Calculated properties

gaseous Mo(OSi(NH2)3)(N(CH3)2)3 was studied in ωB97M-V//ωB97X-D3(BJ), where its spin multiplicity M of the ground electronic state equals 3. Be-Hf co-doped h-BN-like GaN (12.5% Be, 12.5% Hf of cation sites), constrained to be planar (stress-free, Ga$_{36}$Be$_{6}$Hf$_{6}$N$_{48}$ SQS supercell, one configuration) was studied in PBEsol (remark: the same calculation in HSE06 missed its lab check), where its calculated band-gap energy (counting any defect levels) equals 1.23 eV. Within ωB97M-V//r2SCAN+rVV10, Hf(NMe2)4 adsorbed on amorphous Si3N4 with 4.3 F and 4.3 NH per nm² (coverage 0.86 per nm², intact) (remark: not checked against measurements; one small patch, and a learned potential made the glass; the surface is metastable, as it has a lower form) is found to have an adsorption energy, defined as E(adsorbate/surface) − E(surface) − E(free adsorbate) of -1.53 eV. Within HISS, the $\mathrm{C_{O}}$ defect in rutile SnO$_{2}$ (M$_{tot}$ = 0 μ_B at q = +4, M$_{tot}$ = 1 μ_B at q = +3, metastable state at q = +3) (remark: it has rearranged away from the named sites; one charge is never the lowest (negative U); the same atoms are lower as another defect; an unsure charge correction; from an extrapolated curve; such values missed their lab check) is found to have an E(q = +3, R$_{eq}$ of q = +4) − E(q = +3, R$_{eq}$ of q = +3) of 0.96 eV and a HR factor, q = +3, starting at the q = +4 geometry of 30. An O atom (bonded to 2 Si at 1.60 Å with an angle of 158°; 4.2 Å from the defect's centre; 3.0 Å into the amorphous SiO2 from the SiO2/HfO2 interface nearest the channel's upper face) at a Si dangling bond (backed by two Si and one Ge) with added F (charge 0; 0.2 Å into the amorphous SiO2 from the Si0.5Ge0.5/SiO2 interface at the channel's upper face) in a stack of HfO$_{2}$/SiO$_{2}$ on Si$_{0.5}$Ge$_{0.5}$(001) pseudomorphically strained to Si was studied in r2SCAN ΔSCF on HSE06 geometries (remark: atoms' shifts narrowly missed their lab check; one small model of the interface; the alloy is an ordered stand-in), where its O 1s core-level shift (CLS) referenced to the mean binding energy within the a-SiO$_{2}$ on the channel's upper side in the absence of the defect equals -0.11 eV. Ca on Pb's site in tetragonal PbTiO3 in P4mm was studied in r²SCAN, where its Bader charge on Ca for defect charge state q = 0 equals 1.63 e. A surface Hf atom (bonded to 6 O, and to I of the adsorbate; 1.9 Å below the adsorbate-free surface's top heavy atom) beside intact adsorbed HI on hydroxylated ($\bar{1}$11) face of monoclinic-phase HfO$_{2}$ bearing 2.3 terminal and 2.3 bridging OH groups per square nanometer (surface coverage 0.76 nm⁻²) was studied in HSE06 ΔSCF on r2SCAN+rVV10 geometries (remark: its lab check passed, but had no case like this; its calibration, in a metal, may not carry over; at best metastable, as a reacted form is lower; less sure for a transition metal in a compound), where its Hf 4f7/2 core-level binding energy (CLBE, from the surface's pre-adsorption vacuum level, aligned to one measured peak) equals 21.47 eV. nitrogen-doped Si$_{3}$Ge (P-4m2) containing 1.9×10²⁰ cm⁻³ of substitutional N_Ge (1.56% of that sublattice) (ordered alloy host, neutral periodic dopants, undoped r2SCAN lattice kept, Wyckoff site symmetry m, no SOC) was studied in r²SCAN (remark: not checked against measurements; another form is close in energy, and other methods may prefer it; one dopant per cell can't show mixed charge states), where its number of free charge carriers in the host bands per impurity atom equals 0.00. Within HSE06-D3(BJ)//r2SCAN+rVV10, a neutral Sb atom on Si's site in clean Si(001)-2×1 with a top layer of P (cell area 2.36 nm²) (remark: r2SCAN+rVV10 missed its lab check; a carrier lies partly on the slab's underside; a state is metallic, and so sensitive to the k-mesh; includes a rearrangement of the surface; its electronic state is in doubt) is found to have an E$_{seg}$ from layer 9 to layer 3 under a dimer row, negative if favourable of 0.08 eV. Within RPBE ΔSCF on r2SCAN+rVV10 geometries, a C atom (in C6H6N; bonded to H and 2 C, and to Mo of the surface; C-C 1.43 to 1.45 Å, C-surface Mo 2.39 Å) of the adsorbed product of the step aniline → NHPh* + H* (aniline dissociates at a bond to H) on bare Mo(110) slab (surface coverage 0.89 nm⁻²) (remark: not checked against measurements; the product may have lower forms) is found to have a core-level C 1s binding-energy shift (relative to C bonded to H and 2 C in gaseous aniline, C-C 1.39 to 1.40 Å, after adding the adsorbate-free surface's work function) of -0.81 eV. Within optB88-vdW//rev-vdW-DF2, the reaction 2 Ni(iPr-amd)2(g) + 5 Al(CH3)3(g) → Ni2Al3(s) + 2 Al(iPr-amd)(CH3)2(g) + 2 CH3CHCH2(g) + 2 CH3CCH(g) + 2 CH3CN(g) + 2 CH2NH(g) + 4 C2H2(g) + 23/2 H2(g) + CH4(g) (iPr-amd: N,N'-diisopropylacetamidinate) (remark: this method missed its lab check, putting depositions too far uphill) is found to have a reaction energy (electronic) of 15.16 eV, a ΔG$_{rxn}$ (200 °C, each gas at 1 bar) of 0.06 eV, a ΔG$_{rxn}$ (300 °C, each gas at 1 bar) of -2.50 eV and a ΔG$_{rxn}$ (400 °C, each gas at 1 bar) of -5.08 eV. Within r²SCAN, an O atom (bonded to 2 Ga and 1 Zn; 2.71 Å from the defect) at interstitial H (charge -1; as H on metal; nearest metals Zn at 1.6 Å, Ga at 1.8 Å, Zn at 2.4 Å, Ga at 3.0 Å and Zn at 3.1 Å) in a-Ga-Zn-O (cation ratio Ga:Zn = 1:1) (remark: such values missed their lab check; a learned potential made the glass; usually not the lowest form at this charge) is found to have a ¹⁷O quadrupolar coupling constant C_Q of 5.25 MHz and a quadrupolar asymmetry of 0.25. an additional Sc atom in porous low-k organosilicate (SiCOH) containing two CH3 groups for every three Si (charge +2, Fermi level at the gap centre, ⟨lowest-energy site⟩ averaged over the simulation cells) was studied in r2SCAN+rVV10 on r2SCAN geometries (remark: not checked against measurements; the glass is a bond-switching model), where its solution energy referenced to bulk Sc equals 0.91 eV and its E$_{sol}$ vs. isolated Sc atom equals -3.29 eV. Within HSE06, the $\mathrm{V_{O}}$ defect in theta-Al$_{2}$O$_{3}$ (O sublattice position coordinated by 3 Al atoms, mean separation 1.83 Å, total spin magnetization 1 μB (charge state +1), 0 μB (charge state 0), metastable state of the 0 defect) (remark: one charge is never the lowest (negative U)) is found to have a (+/0) charge transition level above the VBM of 3.32 eV and a (+/0) charge transition level below the CBM of 3.25 eV. The $\mathrm{Ag_{i}}$ defect in zinc-blende ZnS in F$\bar{4}$3m was studied in r2SCAN with HSE06 band edges (remark: a lower state may be missing; such peaks were too low in GaN), where its emission peak energy for radiative hole capture in charge state -1 equals 2.53 eV. Within r2SCAN on HSE06 geometries, Al on Ga's site next to Fe on Ga's site in beta-Ga2O3 in C2/m (charge 0, spin 5/2, on the Ga site with 6 O at a mean 2.00 Å and the Ga site with 6 O at a mean 2.00 Å, about C1 symmetry, nucleus: O with 2 Ga at 1.87 to 2.01 Å, 1 Al at 2.00 Å and 1 Fe at 2.13 Å, 2.13 Å from the atom with the most spin) is found to have an electric quadrupole interaction constant eQV_zz/h of O-17 of -2.61 MHz and a local spin population from Voronoi analysis of 0.080 electrons. An O atom (neighbours Zn at 1.88 Å (which has 4 O), In at 2.09 Å (5 O), In at 2.13 Å (6 O); 3.49 Å from the defect) at an O vacancy (charge +2; the missing O was bonded to 3 In; nearest metals In at 2.1 Å, In at 2.5 Å, In at 2.8 Å, Zn at 3.0 Å and Zn at 3.3 Å) in a-In-Zn-O (cation ratio In:Zn = 2:1) was studied in r²SCAN (remark: such values missed their lab check; a learned potential made the glass; includes a lasting rearrangement of the glass), where its ¹⁷O quadrupolar coupling constant C_Q equals 5.18 MHz and its quadrupolar asymmetry equals 0.37. C$_{5}$H$_{7}$O$_{2}$⁻ binding to [Ni(C$_{5}$H$_{7}$O$_{2}$)(H$_{2}$O)$_{4}$]⁺ in water to give [Ni(C$_{5}$H$_{7}$O$_{2}$)$_{2}$(H$_{2}$O)$_{2}$] with release of 2 H$_{2}$O (ligand, in any protonation state: acetylacetonate) was studied in r2SCAN-D4/SMD//B3LYP-D4 with 12 explicit outer waters (remark: the same calculation in ωB97M-V/SMD missed its lab check; the method's mean absolute error on like measurements is 2.9 log units), where its common logarithm of the equilibrium binding constant at 25 °C equals 8.3. Within PBEsol, Sr/Ta-codoped ZrO$_{2}$ in the antipolar Pbca phase, 3.12 cation% Sr and 6.25 cation% Ta (stress-free, Zr$_{29}$Ta$_{2}$SrO$_{64}$ SQS supercell, one configuration) (remark: not checked against measurements) is found to have a relative energy (polar Pca2_1 phase = 0) of -11.9 meV per formula unit. Sr on Hf's site next to W on Hf's site in HfZrO4 in Pc (polar orthorhombic phase, Hf and Zr in alternate (001) planes, charge -2, spin 1, about C1 symmetry, nucleus: O with 2 Zr at 2.08 to 2.35 Å, 1 W at 2.12 Å and 1 Hf at 2.21 Å, 2.12 Å from the atom with the most spin) was studied in PBEsol on HSE06 geometries, where its isotropic hyperfine parameter a for ¹⁷O equals 0.91 MHz, its ¹⁷O anisotropic HFCC A$_{aniso}$ (A∥ = A$_{iso}$ + 2A_aniso) equals 2.12 MHz, its electric quadrupole interaction constant eQV_zz/h of O-17 equals -2.85 MHz and its local spin population from Voronoi analysis equals 0.052 electrons. Within PBEsol on r2SCAN+rVV10 geometries, perovskite-type BaTiO$_{3}$ in which calcium replaces 1 of the barium atoms and zirconium replaces 1 of the titanium atoms in 8 formula units (stress-free crystal modeled by one SQS with R3m symmetry, pseudocubic lattice constants a ≤ b ≤ c) (remark: not checked against measurements) is found to have a mean Z*$_{aa}$(Ba) of 2.79 e, an average Born dynamical charge of Ba along b of 2.79 e, a mean Ba Born charge Z* parallel to the c axis of 2.79 e, a mean Z*$_{aa}$(Ca) of 2.58 e, an average Born dynamical charge of Ca along b of 2.58 e and a mean Ca Born charge Z* parallel to the c axis of 2.58 e. The $\mathrm{Ti_{B}}$ defect in zinc-blende BAs (Q = -1 e, N$_{unpaired}$ = 2, Ti shifted off the lattice site (quasi-interstitial with adjacent vacancy), free-carrier scattering omitted, N$_{defect}$ = 1 x 10^20 cm^-3, at 300 K within the RTA) was studied in r2SCAN + T-matrix and Boltzmann transport (remark: this method missed its lab check on dopants that give free carriers; leaves out scattering by the defect's spin or reorientation), where its 50% accumulation frequency of the lattice thermal conductivity equals 1.2 THz and its phonon mean free path Λ corresponding to a normalized cumulative thermal conductivity of 50% equals 2700 nm. Within r²SCAN, Bi on Ru's site in Ru2Al3 in I4/mmm (remark: not checked against measurements) is found to have a Bi impurity formation energy, referenced to bulk Bi and bulk Ru of 4.53 eV. Within transition-state theory on RPBE with PBEsol's prefactor, a single Hf atom adsorbed at the B step edge (triangular microfacet) of Ru(0001) (remark: the same calculation in r2SCAN+rVV10 missed its lab check on barriers) is found to have a hop frequency per pathway on the terrace at 25 °C of 2e+06 s⁻¹, a hop frequency per pathway on the terrace at 100 °C of 3.2e+07 s⁻¹, a hop frequency per pathway on the terrace at 250 °C of 7.3e+08 s⁻¹ and a hop frequency per pathway on the terrace at 400 °C of 4.2e+09 s⁻¹.